{"formula": "Al2Cu (10-10)", "sg": "P-3m1", "case": "slab thickness = 12.5 Å", "xc": "GGA-PBE", "average nearest-neighbor distance [Å]": 2.514, "film thickness (nucleus to nucleus) [Å]": 11.14, "shortest interatomic contact [Å]": 2.484}
{"formula": "TiTaSi4 (110)", "sg": "F222", "case": "slab thickness = 6.2 Å", "xc": "GGA-PBEsol", "average nearest-neighbor distance [Å]": 2.441, "film thickness (nucleus to nucleus) [Å]": 5.548, "shortest interatomic contact [Å]": 2.374}
{"formula": "MnCo2Si", "case": "(110) film, thickness of about 8 Å, with substitution of the outermost Co by Rh", "xc": "GGA-PBEsol", "average nearest-neighbor distance [Å]": 2.394, "height difference Δz between the highest and lowest atoms [Å]": 6.820, "distance from a substituted site to the nearest host atom in the film [Å]": 2.398}
{"formula": "ordered Hf0.5Zr0.5S2", "sg": "C2/m", "case": "sheet, 2 layers thick", "xc": "PBE+D3(BJ)", "average nearest-neighbor distance [Å]": 2.544, "height difference Δz between the highest and lowest atoms [Å]": 8.697, "avg. interlayer spacing [Å]": 5.766}
{"formula": "BiSbTe3", "sg": "C2/m", "case": "sheet, 1-layer", "xc": "r2SCAN+D3(BJ)", "average nearest-neighbor distance [Å]": 3.039, "height difference Δz between the highest and lowest atoms [Å]": 7.503, "unit-cell edge length a [Å]": 4.314, "unit cell dimension b [Å]": 7.492}
{"formula": "HfPdSi (001)", "sg": "Pnma", "case": "slab thickness = 11.3 Å", "xc": "GGA-PBEsol", "average nearest-neighbor distance [Å]": 2.553, "film thickness (nucleus to nucleus) [Å]": 9.903, "shortest interatomic contact [Å]": 2.438}
{"formula": "VSSe", "sg": "P3m1", "case": "sheet, 3 layers thick", "xc": "PBE+D3(BJ)", "average nearest-neighbor distance [Å]": 2.383, "height difference Δz between the highest and lowest atoms [Å]": 14.69, "avg. interlayer spacing [Å]": 5.809}
{"formula": "TiMn2Sn (100)", "sg": "Ama2", "case": "slab thickness = 6.6 Å", "xc": "GGA-PBEsol", "average nearest-neighbor distance [Å]": 2.487, "film thickness (nucleus to nucleus) [Å]": 4.967, "shortest interatomic contact [Å]": 2.378}
{"formula": "Ga3AlPAs3", "sg": "Cm", "case": "(010) surface, 6.0 Å film", "xc": "r²SCAN", "average nearest-neighbor distance [Å]": 2.394, "film thickness (nucleus to nucleus) [Å]": 4.484, "shortest interatomic contact [Å]": 2.325}
{"formula": "2H-WSSe", "sg": "P63mc", "case": "sheet, 3 layers thick", "xc": "PBE+D3(BJ)", "average nearest-neighbor distance [Å]": 2.453, "height difference Δz between the highest and lowest atoms [Å]": 15.76, "avg. interlayer spacing [Å]": 6.250}
{"formula": "rock-salt HfN", "sg": "Fm-3m", "case": "(001) surface, 11.3 Å film", "xc": "GGA-PBEsol", "average nearest-neighbor distance [Å]": 2.207, "film thickness (nucleus to nucleus) [Å]": 9.153, "shortest interatomic contact [Å]": 2.148}
{"formula": "Li2HfO3 (100)", "sg": "C2/m", "case": "slab thickness = 14.0 Å", "xc": "LDA", "average nearest-neighbor distance [Å]": 1.972, "film thickness (nucleus to nucleus) [Å]": 12.03, "shortest interatomic contact [Å]": 1.871}